DFT results

When a freestanding sheet of monoclinic HfZrSe2Te2 (space group Pm, no. 6) (1 ML) is calculated with PBE+D3(BJ), the density of states within about 0.2 eV of the Fermi level is 0.209 states/eV per atom.

We ran DFT (PBE) on a (0 1 0)-oriented monoclinic Pd2GeSi surface (space group P2_1/m, no. 11) (film thickness 3.5 Å) (remark: doubtful) and found that its density of states within about 0.2 eV of the Fermi level is 0.491 states/eV per atom.